First-principles data

(0001) face of alpha-quartz SiO2 bearing 9.7 geminal silanols per square nanometer, etch step (*O)2SiF2 + HF(g) + MeOH(g) → (*O)SiF3 + *OH + CH3OH(g) (HF breaking the Si-O back bond, with MeOH as the proton's relay), 1.44 nm² slab model by transition-state theory on r2SCAN+rVV10 (remark: this method missed its lab check on barriers; a higher saddle may lie on the way; a lower path may exist) => log10 of the rate constant of crossing the barrier in s⁻¹ (from the adsorbed state, 25 °C) -15.0, log10 of the rate constant of crossing the barrier in s⁻¹ (from the adsorbed state, 250 °C) -3.7, log10 of the rate constant of crossing the barrier in s⁻¹ (from the adsorbed state, 600 °C) 2.3